First-principles data

When cubic MnNi2Zn in Fm-3m is calculated with DFT (r2SCAN), the cell volume per atom is 11.9 Å3/atom. We ran DFT (PBE) on monoclinic F6Fe2Mg in C2/m and found that its crystal density is 3.94 g cm⁻³ and its cohesive energy per atom is 4.47 eV/atom. We ran DFT (PBE) on cubic CrEuN3 in Pm-3m and found that its magnetic moment per atom is 1.20 Bohr magnetons per atom. We ran DFT (r2SCAN) on hexagonal YSi2 (yttrium disilicide) in P6/mmm and found that its formation energy per atom is -0.55 eV/atom.